Calculated properties

PBEsol predicts that polar orthorhombic (Pca21) HfO2 with Sr on 3.12% of the cation sites and Nb on 6.25% of the cation sites (stress-free, one quasi-random Hf29Nb2SrO64 cell, uniform polarization reversal with oxygen crossing the cation planes, through Pbcm) (remark: not checked against measurements) has a switching barrier of 153.0 meV per formula unit, an energy of the reversed state relative to the start, with the dopants left in place of -1.0 meV per formula unit and a spontaneous polarization (half the charge switched along c) of 67.4 μC/cm².
LDA gives (Li, Ta)-codoped w-GaN with Li on 12.5% and Ta on 12.5% of cation sites (zero external stress, single Ga₃₆Li₆Ta₆N₄₈ SQS cell, lowest-lying free (unconstrained) switching path found, 48-f.u. cell) (remark: not checked against measurements) a switching barrier of 66.3 meV per formula unit.
r²SCAN predicts that polar orthorhombic (Pca21) Hf₀.₅Zr₀.₅O₂ with N on 3.12% of the anion sites and compensating vacancies on 1.56% of the O sites (Hf₁₆Zr₁₆O₆₁N₂ SQS (one configuration), (111) film strained biaxially by -2%, collective polarization reversal, o-t-o path) (remark: not checked against measurements; the tetragonal structure is distorted) has a switching barrier of 44.3 meV per formula unit, an energy of the reversed state relative to the start, with the dopants left in place of 25.7 meV per formula unit and a spontaneous polarization (half the charge switched along c) of 50.5 μC/cm².
PBEsol gives (Zn, Ti)-codoped w-GaN with Zn on 8.33% and Ti on 8.33% of cation sites ((0001) thin film, in-plane biaxial strain +2%, one Ga₄₀Zn₄Ti₄N₄₈ quasirandom supercell, homogeneous ferroelectric switching along the path through the planar h-BN-like configuration) (remark: not checked against measurements) a switching barrier of 350.5 meV per formula unit, an energy of the reversed state relative to the start, with the dopants left in place of 0.6 meV per formula unit and a spontaneous polarization (half the charge switched along c) of 123.9 μC/cm².
LDA predicts that cadmium-doped wurtzite ZnS (50% of cation sites) (zero external stress, single Zn₂₄Cd₂₄S₄₈ SQS cell, lowest-lying free (unconstrained) switching path found, 48-f.u. cell) (remark: not checked against measurements) has a switching barrier of 79.6 meV per formula unit.
r²SCAN gives wurtzite AlN with Mg on 12.5% of the cation sites and Zr on 12.5% of the cation sites, with the dopants confined to every second basal plane (stress-free, Al36Mg6Zr6N48 cell, uniform polarization reversal through the layered hexagonal structure) (remark: not checked against measurements) a switching barrier of 162.8 meV per formula unit, an energy of the reversed state relative to the start, with the dopants left in place of 0.0 meV per formula unit and a spontaneous polarization (half the charge switched along c) of 122.7 μC/cm².
r2SCAN+rVV10 predicts that polar orthorhombic (Pca21) Hf0.5Zr0.5O2 with Ba on 6.25% of the cation sites and compensating vacancies on 3.12% of the O sites ((001) film at 0% biaxial strain, one quasi-random Hf15Zr15Ba2O62 cell, lowest unconstrained path found for polarization reversal in 32 formula units) (remark: not checked against measurements) has a switching barrier of 24.1 meV per formula unit.
r2SCAN+rVV10 gives wurtzite Zn0.67Mg0.33O with Hf on 4.17% of the cation sites and compensating vacancies on 4.17% of the cation sites (stress-free, one quasi-random Zn28Mg16Hf2O48 cell, uniform polarization reversal through the layered hexagonal structure) (remark: not checked against measurements) a switching barrier of 16.7 meV per formula unit, an energy of the reversed state relative to the start, with the dopants left in place of -0.6 meV per formula unit and a spontaneous polarization (half the charge switched along c) of 65.1 μC/cm².
r2SCAN+rVV10 gives (In, Y)-codoped w-AlN with In on 16.7% and Y on 16.7% of cation sites (zero external stress, single Al₃₂In₈Y₈N₄₈ SQS cell, lowest-lying free (unconstrained) switching path found, 48-f.u. cell) (remark: not checked against measurements) a switching barrier of 67.1 meV per formula unit.
HSE06 on r2SCAN+rVV10 geometries gives w-AlN with 6.25% Si and 2.08% compensating vacancies on the cation sublattice ((0001) thin film, in-plane biaxial strain -3%, one Al₄₄Si₃N₄₈ quasirandom supercell, homogeneous ferroelectric switching along the path through the planar h-BN-like configuration) (remark: not checked against measurements) a switching barrier of 633.1 meV per formula unit.
PBEsol gives Pca2₁ ZrO₂ with 6.25% In on cation sites, compensated by vacancies on 1.56% of O sites (Zr₃₀In₂O₆₃ SQS (one configuration), (111) film strained biaxially by -2%, collective polarization reversal, o-t-o path) (remark: not checked against measurements) a switching barrier of 24.3 meV per formula unit, an energy of the reversed state relative to the start, with the dopants left in place of 6.5 meV per formula unit and a spontaneous polarization (half the charge switched along c) of 52.7 μC/cm².
r2SCAN+rVV10 gives polar orthorhombic HfO₂ (space group Pca2_1) with 6.25% of the cations replaced by La and 6.25% by V (stress-free boundary conditions, one quasirandom Hf₂₈La₂V₂O₆₄ simulation cell, whole-cell polarization switching that swaps polar and spacer layers) (remark: not checked against measurements; another path to the same state is lower) a switching barrier of 43.4 meV per formula unit.